Calculated properties

When interstitial Ag in ordered Ga0.125Al0.875N (space group Cm) (ordered alloy) is calculated with HSE06 (remark: a lower state may be missing; less sure for a partly filled d or f shell; the host's gap may be too narrow; this method missed its lab check), the E(2+/+) - E_VBM is 0.42 eV, the E_CBM - E(2+/+) is 4.81 eV, the E(+/-) - E_VBM is 4.44 eV and the E_CBM - E(+/-) is 0.79 eV.
When Fe substitutional at the Zr site of freestanding single-layer 1T-ZrSe2 is calculated with r2SCAN+rVV10 (remark: a shallow level, mostly set by the cell's size; depends on the cell's size; such values missed their lab check), the E(0/-) - E_VBM is 0.16 eV, the E_CBM - E(0/-) is 0.68 eV and the ε(0/-1) vs. vacuum is -5.83 eV.
When Ce at the Li position in LiNbO3-type lithium tantalate is calculated with G0W0 from r2SCAN + r2SCAN relaxation energies (remark: a charge may not be stable; less sure for a partly filled d or f shell; the host's gap is unsure; a doubtful quasiparticle; not converged with the cell's size; not checked against measurements), the E(2+/+) - E_VBM is 5.26 eV.
When the Ca-Cl pair (Ca(Al)–Cl(O)) in alpha-aluminum oxide (space group R-3c) (ground-state structure at each charge state q) is calculated with DD-r2SCAN (remark: not checked against measurements), the E(2+/+) - E_VBM is 1.25 eV, the ∂(ε(+2/+1) − E_VBM)/∂P is -10 meV/GPa and the pressure derivative of the (+2/+1) level depth below the conduction-band minimum is 60 meV/GPa.